At the r2SCAN+rVV10 level, Ru on Sb's site in orthorhombic Sb2Se3 (space group Pnma) (on the 4c site with 5 Se neighbours at a mean 2.84 Å) (remark: this charge state isn't settled) shows a distance from the Ru atom to its nearest neighbour, Se (charge +2) of 2.31 Å, a displacement of the Ru atom from the lattice site (charge +2) of 0.48 Å, a distance from the Ru atom to its nearest neighbour, Se (charge +1) of 2.35 Å, a displacement of the Ru atom from the lattice site (charge +1) of 0.36 Å, a distance from the Ru atom to its nearest neighbour, Se (charge 0) of 2.39 Å and a displacement of the Ru atom from the lattice site (charge 0) of 0.28 Å.